{"compound": "In(101) on SnO2(101) (rutile structure)", "method": "r2SCAN+rVV10", "remark": "this method failed its lab check", "ideal work of separation [J/m²]": 1.35, "work of adhesion Wad (at most 2γ_metal) [J/m²]": 1.03, "contact angle [degrees]": 0}
{"compound": "junction between GaSb and In0.4375Ga0.5625As0.4375Sb0.5625 grown on GaSb(001)", "method": "HSE06 with spin–orbit coupling", "conduction band offset Ec(In0.4375Ga0.5625As0.4375Sb0.5625) − Ec(GaSb) [eV]": -0.486, "valence band offset Ev(GaSb) − Ev(In0.4375Ga0.5625As0.4375Sb0.5625) [eV]": 0.181, "calculated energy gap of GaSb [eV]": 0.589, "calculated energy gap of In0.4375Ga0.5625As0.4375Sb0.5625 [eV]": 0.284}